DFT (r2SCAN) gives trigonal titanium diboride (P-3m1, trigonal) a density of states within about 0.4 eV of the Fermi energy of 0.130 states/eV per atom.

hybrid DFT (HSE06) gives the V_{N}[0] defect in cubic Ca6Mg2N (Fm-3m, cubic) (36-atom cell) a density of states within about 0.4 eV of the Fermi energy of 0.661 states/eV per atom.

r2SCAN+rVV10 gives the Au_{Mg} defect in tetragonal CaMgAg5 (I-4m2, tetragonal) (1 in 4) a density of states within about 0.4 eV of the Fermi energy of 0.338 states/eV per atom.

r2SCAN+SOC predicts that the V_{Ir}[0] defect (site 1 of 2) in hexagonal TaWIr6 (P-6m2, hexagonal) (24-atom cell) has a density of states within about 0.4 eV of the Fermi energy of 0.458 states/eV per atom.

DFT (r2SCAN) predicts that the V_{Mg}[0] defect in tetragonal MgYSn2 (I4/mmm, tetragonal) (36-atom cell) has a density of states within about 0.4 eV of the Fermi energy of 0.454 states/eV per atom.

DFT (r2SCAN) gives the S_{Se} defect (4-fold site) in rhombohedral Mo6BiSe8 (R-3, rhombohedral) (1 in 16) (remark: doubtful: the cells may differ in a second way, such as a distortion that only some of them made, so their differences needn't come from the stated change) a density of states within about 0.4 eV of the Fermi energy of 0.363 states/eV per atom.

DFT-PBEsol predicts that PuGe3 (P4/mmm) has a density of states within about 0.4 eV of the Fermi energy of 1.209 states/eV per atom and a maximum atom-resolved spin moment of 4.557 Bohr magnetons.

SCAN+rVV10 gives the Sb_{Fe} defect (15-fold site) in hexagonal Fe5Si3 (P63/mcm, hexagonal) (1 in 20) a density of states within about 0.4 eV of the Fermi energy of 0.591 states/eV per atom, a DOS spin polarization near EF of -47.62 % and a maximum atom-resolved spin moment of 2.305 Bohr magnetons.

DFT-PBEsol gives the Ag_{Hf} defect in monoclinic hafnium disilicide (C2/c, monoclinic) (1 in 10) a density of states within about 0.4 eV of the Fermi energy of 0.236 states/eV per atom.

DFT-PBEsol predicts that the Ag_{Au} defect in rhombohedral Co2AuSi4 (R-3m, rhombohedral) (1 in 4) has a density of states within about 0.4 eV of the Fermi energy of 0.398 states/eV per atom.

DFT (r2SCAN) predicts that the V_{Ti}[0] defect (next to 6 Al, 2 Cu and 4 Ti) in orthorhombic Ti6CuAl5 (Cmmm, orthorhombic) (36-atom cell) has a density of states within about 0.4 eV of the Fermi energy of 0.861 states/eV per atom.

r2SCAN+rVV10 predicts that hexagonal Nb3NiS6 (P6322, hexagonal) has a density of states within about 0.4 eV of the Fermi energy of 0.404 states/eV per atom, a DOS spin polarization near EF of 12.55 % and a maximum atom-resolved spin moment of 1.166 Bohr magnetons.

HISS gives the La_{Ca} defect in monoclinic CaY2HfAs4 (P2/m, monoclinic) (1 in 4) a density of states within about 0.4 eV of the Fermi energy of 0.099 states/eV per atom.

DFT (r2SCAN) gives triclinic La4Y6PdPt3 (P1, triclinic) a density of states within about 0.4 eV of the Fermi energy of 1.114 states/eV per atom and a ΔE_mix vs. C2/m La2Y3Pt2 and C2/m La2Y3Pd2 of -0.475 meV atom⁻¹.

optB88-vdW predicts that tetragonal Hf2MnB2 (P4/mbm, tetragonal) has a density of states within about 0.4 eV of the Fermi energy of 0.431 states/eV per atom.

DFT (LDA) gives tetragonal Ni6In2C (P4/mmm, tetragonal) a density of states within about 0.4 eV of the Fermi energy of 0.651 states/eV per atom.